* PCl3 adsorbed on α-cristobalite SiO2(101) with 4.9 single silanols per nm², coverage 0.61 per nm², intact: ωB97M-V//r²SCAN+rVV10 (remark: the same calculation in r2SCAN+rVV10 missed its lab check) adsorption energy (negative if bound) -0.48 eV
* SiCl4 adsorbed on Si(110), with one H on each top Si atom, coverage 0.80 per nm², intact: rev-vdW-DF2//r²SCAN+rVV10 (remark: not checked against measurements) adsorption energy (negative if bound) -0.30 eV
* NbCl5(ads) on freestanding ML-MoS2, adsorbed as the whole molecule, 0.72 per square nanometre: rev-vdW-DF2//r²SCAN+rVV10 (remark: not checked against measurements) adsorption energy (negative if bound) -0.44 eV
* atomic F adsorbed on Si-terminated tetragonal MoSi2(112) precovered with 14.5 F per nm², 1.24 nm² surface supercell: optB88-vdW//rev-vdW-DF2 (remark: the same calculation in rev-vdW-DF2 missed its lab check on clean surfaces; the surface itself rearranges; the layer has a lower arrangement that the search missed; may include a further rebuilding of the surface) adsorption energy (negative if bound) -4.96 eV, change in adsorption energy from the clean surface (positive if weaker) 0.63 eV
* SiH2Cl2 adsorption on GaN(0001) covered by NH2 on 0.75 and NH3 on 0.25 of the top Ga atoms, adsorbed as the whole molecule, 0.95 per square nanometre: rev-vdW-DF2//r²SCAN+rVV10 (remark: not checked against measurements; the slab has an unscreened polarization field) adsorption energy (negative if bound) -0.32 eV
* WCl6 on the hydroxylated (-111) facet of monoclinic-phase HfO2 bearing both terminal (2.3 nm⁻²) and bridging (2.3 nm⁻²) OH, adsorbed as the whole molecule, 0.76 per square nanometre: HSE06-D3//r²SCAN+rVV10 (remark: not checked against measurements; at best metastable, as a reacted form is lower in r2SCAN+rVV10; a bond of the surface opens) adsorption energy (negative if bound) -1.90 eV
* Al(CH3CH(CH3)O)(N(CH3)2)2 adsorbed on Al-terminated Al3Ti(110): RPBE//rev-vdW-DF2 (remark: the same calculation in rev-vdW-DF2 missed its lab check) adsorption energy (negative if bound) -1.10 eV, formation energy (against Al(s), CH4(g), H2O(g), NH3(g) and H2(g)) 5.22 eV
* GaMe3 adsorbed on a free monolayer of WS2, adsorbed as the whole molecule, 0.72 per square nanometre: ωB97M-V//r²SCAN+rVV10 (remark: not checked against measurements) adsorption energy (negative if bound) -0.57 eV
* Te(SiMe3)2 adsorbed on hydroxylated α-Al2O3(0001), with 15.3 bridging OH per nm², adsorbed as the whole molecule, 0.73 per square nanometre: rev-vdW-DF2//r²SCAN+rVV10 (remark: not checked against measurements) adsorption energy (negative if bound) -0.81 eV
* TiCl4 on Ge(100)(2×1) with a single OH and a single H on each dimer, the OH groups aligned on one side of the row, adsorbed as the whole molecule, 0.78 per square nanometre: RPA@PBEsol//r²SCAN+rVV10 (remark: not checked against measurements) adsorption energy (negative if bound) -1.05 eV
* SiH(NMe2)3 adsorbed on bare NiSi(010), in the setting Pnma, whose b is the shortest axis, adsorbed as the whole molecule, 0.89 per square nanometre: vdW-DF2 (remark: not checked against measurements; the thin slab distorts; the surface is metastable, as it has a lower form; at best metastable, as a reacted form is lower in r2SCAN+rVV10) adsorption energy (negative if bound) -0.71 eV
* C2H4 adsorbed on bare rutile SnO2(110), coverage 0.78 per nm², intact: ωB97M-V//r²SCAN+rVV10 (remark: depends on the slab's thickness) adsorption energy (negative if bound) -1.75 eV
* H2 adsorbed on Rh(111) precovered with 9.9 O per nm², 1.01 nm² cell: r²SCAN+rVV10//rev-vdW-DF2 (remark: the same calculation in rev-vdW-DF2 missed its lab check on clean surfaces; the search may have missed a lower arrangement of the layer; the slab's lower magnetic state isn't used) adsorption energy (negative if bound) -0.08 eV
* Si2Cl6 adsorbed on Ru(0001) precovered with 1 ML H in fcc hollows, adsorbed as the whole molecule, 0.99 per square nanometre: vdW-DF2 (remark: not checked against measurements) adsorption energy (negative if bound) -0.47 eV
* cyclo-CH2CH2CH2CH2CH2CH2_ads at the N/Ti-terminated TiN(100) surface: rev-vdW-DF2 (remark: this method missed its lab check) adsorption energy (negative if bound) -0.47 eV, formation energy (against CH4(g) and H2(g)) 3.34 eV
* surface-bound CoH(PF3)4 on silicon-terminated CoSi2(111): r²SCAN+rVV10//rev-vdW-DF2 (remark: the same calculation in rev-vdW-DF2 missed its lab check) adsorption energy (negative if bound) -0.61 eV, formation energy (against Co(s), HF(g), PH3(g) and H2(g)) -9.04 eV
* octafluorocyclobutane adsorbed on hydroxylated monoclinic ZrO2(-111), with 4.5 bridging OH per nm², adsorbed as the whole molecule, 0.75 per square nanometre: r²SCAN+rVV10 (remark: not checked against measurements) adsorption energy (negative if bound) -0.63 eV
* H2O adsorbed on a-Si2N2O (1.7 NH2 nm⁻², 3.4 OH nm⁻², 3.4 NH nm⁻²), adsorbed as the whole molecule, 0.85 per square nanometre: rev-vdW-DF2//r²SCAN+rVV10 (remark: not checked against measurements; one small patch, and a learned potential made the glass; the surface is metastable, as it has a lower form) adsorption energy (negative if bound) -0.83 eV
* surface-bound NO on silicon-terminated TaSi2(10-12): rev-vdW-DF2 (remark: this method missed its lab check; the surface itself rearranges) adsorption energy (negative if bound) -2.94 eV, formation energy (against NH3(g), H2O(g) and H2(g)) 1.28 eV
* benzene adsorbed on diamond(100)-(2×1), with one H on each dimer atom, adsorbed as the whole molecule, 0.99 per square nanometre: HSE06-D3//r²SCAN+rVV10 (remark: not checked against measurements) adsorption energy (negative if bound) -0.43 eV
* CH3CH2CHCH2 adsorbed on the Mo(110) surface: optB88-vdW//rev-vdW-DF2 (remark: the same calculation in rev-vdW-DF2 missed its lab check) adsorption energy (negative if bound) -1.78 eV, formation energy (against CH4(g) and H2(g)) 1.66 eV
* H2O adsorption complex on clean Cu(110), adsorbed as the whole molecule, 0.93 per square nanometre: r²SCAN+rVV10 (remark: this method missed its lab check) adsorption energy (negative if bound) -0.62 eV
* CH3OH adsorbate on the Al/Ni-terminated NiAl(110) facet: r²SCAN+rVV10//rev-vdW-DF2 (remark: the same calculation in rev-vdW-DF2 missed its lab check) adsorption energy (negative if bound) -0.82 eV, formation energy (against CH4(g), H2O(g) and H2(g)) 0.46 eV
* NH3 adsorbed on Co(0001) precovered with 1 ML H in fcc hollows, adsorbed as the whole molecule, 1.19 per square nanometre: r²SCAN+rVV10 (remark: not checked against measurements) adsorption energy (negative if bound) -0.22 eV
* EtOH adsorbed on 4H-SiC(0001), with one OH on each top Si atom, coverage 1.02 per nm², intact: HSE06-D3//r²SCAN+rVV10 (remark: not checked against measurements; an idealized termination) adsorption energy (negative if bound) -0.54 eV
* AlMe3 adsorbed on bare In0.5Ga0.5As(110), coverage 0.69 per nm², intact: RPBE-D3//r²SCAN+rVV10 (remark: the same calculation in r2SCAN+rVV10 missed its lab check; the alloy is an ordered stand-in; counts from the monomer, though the vapour can be largely dimers) adsorption energy (negative if bound) -0.98 eV
* TiCl4 adsorbed on fluorinated wurtzite ZnO(10-10), with 11.9 F per nm², coverage 0.75 per nm², intact: RPA@PBEsol//r²SCAN+rVV10 (remark: not checked against measurements; partly dissociated, with a bond stretched by over 18%; the surface is metastable, as it has a lower form; at best metastable, as a reacted form is lower in r2SCAN+rVV10; a bond of the surface opens) adsorption energy (negative if bound) -1.18 eV
* NH2 adsorbed on the clean p(2×2) Si0.5Ge0.5(100) surface with buckled dimers, adsorbed as the whole molecule, 0.82 per square nanometre: RPBE-D3//r²SCAN+rVV10 (remark: the same calculation in r2SCAN+rVV10 missed its lab check; one random arrangement of the alloy) adsorption energy (negative if bound) -3.18 eV
* CoCp(CO)2 adsorbed on bare Ni(111), adsorbed as the whole molecule, 1.20 per square nanometre: rev-vdW-DF2 (remark: the same calculation in r2SCAN+rVV10 missed its lab check) adsorption energy (negative if bound) -2.50 eV
* Al(C2H5)2(EtCp) adsorbed on Al/Ir-terminated IrAl(110): r²SCAN+rVV10//rev-vdW-DF2 (remark: the same calculation in rev-vdW-DF2 missed its lab check) adsorption energy (negative if bound) -3.97 eV, formation energy (against Al(s), CH4(g) and H2(g)) 6.97 eV
* CpH adsorbed on Ru/Si-terminated CsCl-type RuSi(110): RPBE//rev-vdW-DF2 (remark: the same calculation in rev-vdW-DF2 missed its lab check) adsorption energy (negative if bound) -0.10 eV, formation energy (against CH4(g) and H2(g)) 6.40 eV
* CF4/RuAl(110), clean surface, adsorbed as the whole molecule, 1.00 per square nanometre: vdW-DF2 (remark: the same calculation in r2SCAN+rVV10 missed its lab check) adsorption energy (negative if bound) -0.17 eV